Computed values

AuAg$_{4}$Ga (Amm2), neutral $\mathrm{Vac_{Ag}}$ (site 3 of 4), simulation box of 36 atoms by r2SCAN → DOS near E$_{F}$ (about ±0.4 eV) 0.266 states/eV per atom
(11$\bar{2}$0)-oriented ZrInSeS surface (R3m), film 3.6 angstroms in thickness by HSE06 → work function 4.32 eV
TaAl (P63/mmc) by HISS → DOS near E$_{F}$ (about ±0.2 eV) 0.308 states/eV per atom, average electron speed at the Fermi level 7.937 10⁵ m/s
Sn$_{5}$Pb$_{3}$S$_{2}$Se$_{2}$Te$_{4}$ (I4mm) by PBE0 (remark: doubtful: it includes the strain energy of another functional's geometry) → Pb$_{4}$SSeTe$_{2}$–Sn$_{4}$SSeTe$_{2}$ mixing energy (P4mm endmembers as reference) -3.434 meV atom⁻¹
B$_{4}$PAsSb$_{2}$ (Pmm2), $\mathrm{Te_{As}}$, site fraction 1/8 by r2SCAN+D3(BJ)+SOC (remark: doubtful: it includes the strain energy of another functional's geometry) → ΔE$_{sub}$ 1.94 eV
Zr$_{4}$SiC$_{2}$ (Cmcm) by rev-vdW-DF2 → DOS near E$_{F}$ (about ±0.4 eV) 0.498 states/eV per atom
(100)-oriented La$_{3}$Pd$_{2}$Si$_{2}$N$_{3}$ surface (I4/mmm), film 5.8 angstroms in thickness by r2SCAN → DOS near E$_{F}$ (about ±0.2 eV) 0.393 states/eV per atom
Pt$_{2}$PdAl (P4/mbm), neutral $\mathrm{Pd_{Al}}$, simulation box of 32 atoms by r2SCAN+SOC → DOS near E$_{F}$ (about ±0.4 eV) 0.657 states/eV per atom
Ni$_{3}$CN (Cmcm) by LDA → DOS near E$_{F}$ (about ±0.4 eV) 0.584 states/eV per atom
Ba$_{4}$IrO$_{6}$ (R$\bar{3}$c) by r2SCAN → max. atomic spin moment m$_{s}$ 0.511 μ_B
PtS (platinum monosulfide) (P4$_{2}$/mmc), $\mathrm{Sn_{S}}$, site fraction 1/16 by PBEsol (remark: doubtful) → ΔE$_{sub}$ 3.07 eV
Sc$_{4}$S (R$\bar{3}$m) by r2SCAN-L → calculated energy gap 0.00 eV
L12 FePd3 (Pm-3m), Mn substituting for Fe, 1 in 8 by r2SCAN (remark: doubtful: it includes the strain energy of another functional's geometry) → ΔE$_{sub}$ -1.02 eV
CuInSn (R-3m), (11-20) surface, 4.5 Å film by r2SCAN (remark: doubtful) → DOS near E$_{F}$ (about ±0.2 eV) 0.404 states/eV per atom
TaC (tantalum monocarbide) (P6$_{3}$/mmc), $\mathrm{Mo_{Ta}}$, site fraction 1/18 by r2SCAN → a 3.126 Å, lattice parameter c 5.522 Å, average distance from the impurity site to the 6 nearest atoms 2.282 Å, per-atom volume change ΔV/V$_{0}$ -0.536 %
(11$\bar{2}$0)-oriented CaLaRh$_{4}$In$_{2}$ surface (P$\bar{6}$m2), film 11.3 angstroms in thickness by optB88-vdW → DOS near E$_{F}$ (about ±0.2 eV) 0.744 states/eV per atom